Simulation summary

Ga-site Sb in free-standing GaS single layer by rev-vdW-DF2 (remark: not checked against measurements) => formation energy when neutral (from solid Sb and solid Ga) 2.60 eV
bare copper(111), HfCl4 adsorbed on a full inhibitor layer of ethanol (bound by EtOH → C2H5O* + ½ H2; 4.7 per nm²), 1.48 nm² cell by optB88-vdW//r²SCAN+rVV10 (remark: not checked against measurements) => molecular adsorption energy (negative if bound) -0.48 eV
Si(100)(2×1) with 0.5 ML OH and 0.5 ML H paired on each dimer, with OH confined to one side of the row, surface O atom (bonded to H and Si; level with the surface's top heavy atom; one of 4 alike) by PBEsol ΔSCF on r²SCAN+rVV10 geometries => core-level O 1s binding energy (from the vacuum level, calibrated to one measured line) 536.57 eV
a single H adatom on Ru(0001) by transition-state theory on RPBE with r²SCAN+rVV10's prefactor (remark: the same calculation in r2SCAN+rVV10 missed its lab check on barriers) => rate per path of hopping in the easiest direction (25 °C) 9.4e+10 s⁻¹, rate per path of hopping in the easiest direction (100 °C) 2.6e+11 s⁻¹
SiO$_{2}$ glass, reaction Si-O + HBr → Si-Br + H-O of one molecule with one Si-O bond, at one 1.62 Å bond picked as typical, with the attacked Si bonded to 4 O, and the leaving O to 2 Si at an angle of 128° to the bond, with the molecule beside it, before it reacts by r²SCAN+rVV10 (remark: a learned potential made the glass) => distance from the attacked Si to the leaving O 1.64 Å, distance from the attacked Si to the molecule's Br 3.66 Å, distance from the molecule's Br to the transferred H 1.44 Å, distance from the leaving O to the transferred H 1.66 Å
Co/Si-terminated CoSi(100) with one Co atom 0.9 Å below the surface replaced by Pt by RPBE on rescaled rev-vdW-DF2 geometries (remark: the same calculation in rev-vdW-DF2 missed its lab check on pure metals) => segregation energy (from the like site 4.3 Å deep, negative if this site is favored) -0.72 eV
the aqueous cleavage of the Si-O bond of Si(OSiH3)2(SiH3)-OSiH3 (a cluster model of silicon's native oxide) by water, 3 further explicit waters, in pure water, associative path by ωB97M-V/SMD//B3LYP-D4 (remark: this method missed its lab check) => Gibbs energy of the reactant complex relative to the separated reactants (25 °C) 28.6 kJ/mol, Gibbs energy of the first transition state relative to the separated reactants (Si-O forms and 2 H transfers, 25 °C) 96.6 kJ/mol, Gibbs energy of the intermediate relative to the separated reactants (adduct, 25 °C) 80.8 kJ/mol, Gibbs energy of the product complex relative to the separated reactants (25 °C) 34.2 kJ/mol
O at an interstitial site in amorphous In-Ga oxide (In:Ga = 2:1 at. ratio), at a site where it rests at charge 0 as a peroxide ion, with O bonded to Ga at 2.07 Å, In at 2.31 Å, In at 2.55 Å, and O bonded to In at 2.14 Å, In at 2.19 Å, Fermi level at the conduction band minimum, against ½O2 by DD-PBE0 (remark: a learned potential made the glass; not checked against measurements, and a related check on crystals missed; a single hole may be bound too weakly; one site in one model) => formation energy (charge -1) 0.46 eV